When Zn2AuGaTe4 (I-42m) is calculated with r²SCAN+rVV10, the isochoric specific heat at 298 K is 0.212 J/(g K).
We ran r²SCAN with spin–orbit coupling on conduction electrons in Tm(OH)2Cl (P21/m) and found that its Seebeck coefficient at 600 K (doping 1e+18 per cm³) is -596 μV/K, its Seebeck coefficient at 600 K (doping 1e+19 per cm³) is -398 μV/K, its Seebeck coefficient at 600 K (doping 1e+20 per cm³) is -210 μV/K and its Seebeck coefficient at 600 K (doping 1e+21 per cm³) is -75 μV/K.